Simulation summary

| Compound | Case | Theory | Remark | r(I-C) at the TS, bond broken [Å] | Lower bound on the magnitude of the transition-state imaginary frequency [cm^-1] |
|---|---|---|---|---|---|
| bare NiO(100) surface | etch step CF3I(g) → CF3 (near the surface, with no covalent bond to it) + I (on 2 Ni) (CF3I breaking its C-I bond), 1.38 nm² supercell | r2SCAN+rVV10 | a structure isn't fully relaxed; no Hubbard U | 3.30 | 18 |